First-principles data

When a neutral Ge vacancy (6-fold site) in Ge2SiN4 (R3m) (28-atom cell) is calculated with r²SCAN+rVV10, the total magnetization of the cell is 4 μB and the largest on-site spin moment is 0.534 μB. Measurements on bulk In2O3 (corundum (α), R-3c) find an optical gap of 3.7 eV. We ran HSE06@PBE on the (0001) surface of corundum-type In2O3 (R-3c, No. 167) (7.4 Å thick film) and found that its calculated bandgap energy is 2.8 eV. We ran PBEsol on the (11-20) surface of intermetallic IrCu (P-6m2, No. 187) (8.0 Å thick film) and found that its specific surface energy is 2.5 J/m^2. We ran HSE06@PBE on a neutral O vacancy (V(O)) (site 3 of 3) in strontium hafnium oxide Sr2HfO4 (P42/ncm, No. 138) (simulation box of 28 atoms) and found that its calculated largest eigenvalue gap in the neighborhood of the Fermi level is 2.870 eV and its calculated energy separation between the highest filled and lowest empty states is 1.642 eV. We ran PBEsol+D3 on the (100) surface of ordered Ga0.5Al0.5N (Pmn21, No. 31) (9.5 Å thick film) and found that its conduction band minimum below the vacuum level is 3.6 eV. When Bi substituting for Si (next to 3 Ge, 3 Mo, 2 Si and 2 W) in WMo3Ge4Si4 (P4mm) (1 in 8) is calculated with PBE, the DOS within ~0.4 eV of E_F is 0.244 states/eV per atom. When neutral antisite Co on the Ni sublattice (Co(Ni)) (site 2 of 2) in cobalt nickel silicide CoNi3Si8 (Pmmm, No. 47) (24-site supercell, all Δμ = 0 relative to the elemental phases) is calculated with PBEsol, the E_f is -0.6 eV. When a neutral As vacancy in NaCuAs (P63/mmc) (24-atom cell) is calculated with r2SCAN (remark: doubtful: the cell, or its vacuum, may be too small for this result), the average outward breathing displacement of the defect's nearest neighbours is 0.801 Å and the maximum host-atom displacement is 1.127 Å. We ran r²SCAN+rVV10 on a sheet of MoSeTe (P63mc, No. 186) (3 ML) and found that its energy of cleavage is 0.4 J/m^2. In the lab, CdS (P63mc) shows an ionisation energy of 7.21 eV. When the (11-20) surface of wurtzite CdS (8.4 Å thick film) is calculated with HSE06@PBE, the ionization energy is 6.8 eV. When an I-on-S substitution (I(S)) in MoTaS2Se2 (P-6m2, No. 187) (1/8 substitution) is calculated with PBE+D3(BJ), the substitution energy is 0.5 eV. We ran PBE on the (11-20) surface of BeTiCTe (R3m, No. 160) (8.4 Å thick film) (remark: doubtful: it includes the strain energy of another functional's geometry) and found that its specific surface energy is -1.0 J/m^2.